Computed values

- LiAg3Cl4 (I-42m): PET-OMAD-S (machine-learned potential) formation energy -0.76 eV/atom
- ThCr2Si2-type NpCo2Si2, As atom occupying a Si lattice site, 1 of 10 replaced: PBEsol (remark: not the ground state) DOS within ~0.4 eV of EF 1.678 states/eV per atom, spin polarization near the Fermi level 60.98 %, total magnetic moment per cell 19.08 Bohr magnetons, maximum spin magnetic moment on a single atom 3.159 Bohr magnetons
- Ti4MoIr3 (1 0 0) (I4/mmm), d_slab = 4.4 Å: PBEsol E_vac − EF 4.34 eV
- Pb4Sn3Te7 (P-1), neutral interstitial O atom, 28-site supercell, all Δμ = 0 relative to the elemental phases: LDA (remark: doubtful: it includes the strain energy of another functional's geometry) E_form -0.96 eV
- Rb2CoO3 (Cmce): r²SCAN (remark: not the ground state) calculated bandgap energy 0.50 eV
- MgHgZn4S6 (P3m1): HSE06 lattice constant a 3.913 Å, c 19.31 Å
- Y2ZnGeN4 (Pm), C substituting for N (next to 2 Ge), 1 in 16: vdW-DF2 (remark: doubtful: it includes the strain energy of another functional's geometry) energy of substitution 2.01 eV
- Li2BaSiSSe3 (Cm), Cl atom occupying a Se lattice site (site 1 of 2), 1 of 12 replaced: revTPSS (remark: doubtful) calculated largest energy gap near the Fermi level 1.290 eV
- MgPbF6 (R-3), Bi atom occupying a Pb lattice site, 1 of 4 replaced: r²SCAN energy of substitution -0.03 eV
- Hf3B2Bi (P63/mmc): HSE03 (remark: doubtful) DOS within ~0.4 eV of EF 0.332 states/eV per atom
- CuInO3 (11-20) (R3m), d_slab = 10.2 Å: HSE06 (remark: doubtful: the cells may differ in a second way, such as a distortion that only some of them made, so their differences needn't come from the stated change) calculated lowest direct bandgap 1.595 eV
- Ti4IrAu (P4/mmm), (110) surface, 6.4 Å film: PET-OMAD-S (machine-learned potential) surface energy σ 1.97 J/m2
- Ni2PtF8 (C2/m), (110) surface, 10.8 Å film: r²SCAN (remark: not the ground state) surface energy σ 1.09 J/m2
- YPd5Sn (P4/mmm), neutral Pd vacancy defect (12-fold site), 28-site supercell, all Δμ = 0 relative to the elemental phases: r²SCAN+SOC E_form 1.77 eV
- MgLa2Pt3Sn4 (P-4m2), neutral Pt vacancy defect (4-fold site), supercell of 30 atoms: HSE06 DOS within ~0.4 eV of EF 0.321 states/eV per atom
- α-Zn3V2O8, Re atom occupying a vanadium lattice site, 1 of 4 replaced: PBEsol total magnetic moment per cell 2 Bohr magnetons, maximum spin magnetic moment on a single atom 0.764 Bohr magnetons
- Bi4Se4TeS (C2/m): HSE06 calculated bandgap energy 0.87 eV
- Zn3AlGa4 (R-3m): HSE06 (remark: doubtful: the cell and its end members may not have kept one structure) E_mix (ref. Zn3Ga5 and Zn3Al5, both R-3m) 20.78 meV per atom
- SnGeSSe3 (P21/m), Br substituting for S, 1 in 4: r²SCAN+D3(BJ) lattice constant a 6.249 Å, b-axis length 3.707 Å, mean dopant–neighbour distance over the 3 closest atoms 2.897 Å, ΔV_atom/V_atom 2.727 %
- CaScAuTe3 (0 0 1) (P21/m), d_slab = 9.6 Å: HSE06 calculated lowest direct bandgap 1.089 eV
- ordered Ta0.2Nb0.8Mn (1 1 0) (P4/mmm), d_slab = 8.6 Å: r²SCAN DOS within ~0.2 eV of EF 0.551 states/eV per atom, spin polarization near the Fermi level -26.57 %, maximum spin magnetic moment on a single atom 3.139 Bohr magnetons
- ordered BeSiP0.5As1.5 (C2), Sn atom occupying an As lattice site (site 2 of 2), 1 of 24 replaced: r²SCAN lattice constant a 11.80 Å, b-axis length 5.290 Å, c 5.303 Å, mean dopant–neighbour distance over the 4 closest atoms 2.471 Å, ΔV_atom/V_atom 0.911 %
- Y2Ir4RhB4 (Fmmm): BLYP (remark: doubtful: the average over energy may be far from the value at the Fermi level itself, and can even change the other way) DOS within ~0.4 eV of EF 0.280 states/eV per atom
- La2ZnIn (P4/mmm): PBEsol stiffness matrix element C13 45.34 GPa, stiffness matrix element C33 63.70 GPa, stiffness matrix element C44 38.01 GPa, polycrystalline Poisson's ratio ν (Hill average) 0.309, polycrystalline P-wave velocity 3.428 km/s, transverse wave speed cT in a polycrystalline solid 1.803 km/s
- MgHgTe2 (I-42d), (110) surface, 6.8 Å film: HISS (remark: doubtful: it includes the strain energy of another functional's geometry) surface energy σ 0.28 J/m2
- In2Al (C2/c), (001) surface, 13.3 Å film: HISS DOS within ~0.2 eV of EF 0.376 states/eV per atom
- ordered Ga0.2Al0.8P0.8As0.2 (0 1 0) (Cm), d_slab = 3.9 Å: HSEsol valence band maximum below the vacuum level 6.39 eV
- Nb13Pd3 (Amm2), Hf atom occupying a Nb lattice site (site 5 of 7), 1 of 26 replaced: r²SCAN+rVV10 DOS within ~0.4 eV of EF 0.862 states/eV per atom
- Ni3Cu2Al (0001) (P-3m1), d_slab = 12.3 Å: r²SCAN calculated bandgap energy 0.00 eV
- Ag5Cu3 (C2/m): SevenNet-l3i5 (machine-learned potential) volume per atom 15.8 A^3/atom
- Sc2Co6B (Fm-3m), neutral Co on the B site, 36-site supercell, all Δμ = 0 relative to the elemental phases: r²SCAN+rVV10 (remark: doubtful: the cells may be in different spin or electronic states, so their differences needn't come from the stated change) E_form 0.02 eV
- Ag3GeS4 (1 1 0) (Pmn21), d_slab = 10.2 Å: r²SCAN valence band maximum below the vacuum level 5.95 eV